Crystal  Space group  Case  Theory  Result
ordered Hf₀.₅Zr₀.₅Br₄  No. 3  -  r²SCAN  ρ 4.35 g/cm³; E_hull (compound itself excluded from the hull) 0 meV per atom; cohesive energy per atom 3.87 eV atom⁻¹
Ta₂Pt₃Se₄S₄  No. 55  -  r2SCAN+rVV10  atomic volume 20.8 Å³ per atom
Y₂GeO₄  No. 12  -  GGA-PBEsol  modulus of rigidity 55 GPa; Young's modulus 144 GPa
palladium copper germanide PdCu₄₇Ge₆  No. 1  (001)-oriented surface  the study of adsorption in HSE06 (starting from r2SCAN's structures)  E_ads of CO (HSE06) -0.51 eV
hafnium tantalum indium boride Hf₃TaIn₂B₆  No. 156  -  r²SCAN  heat of formation -0.74 eV atom⁻¹
BaAgTeF  P4/nmm  -  r2SCAN+rVV10  atomic volume 24.5 Å³ per atom
ordered Cs₄.₅K₁.₅MnW₂O₁₂  No. 2  -  r2SCAN+U  bulk modulus B 24 GPa
TiMnCo intermetallic  No. 74  (031)-oriented surface  r²SCAN  vacuum work function 3.86 eV
half-Heusler ScPtSb  -  -  RPBE  RPBE ΔE_ads(*H) -0.19 eV
TlLu₇Ge₄O₂₀  No. 2  (11̄0)-oriented surface  r²SCAN  specific surface energy 1.08 J m-2
KSiF5  R3m  -  r²SCAN  heat of formation -3.38 eV atom⁻¹
Hf13Mo3N16  Cmmm  -  r²SCAN  bulk modulus B 240 GPa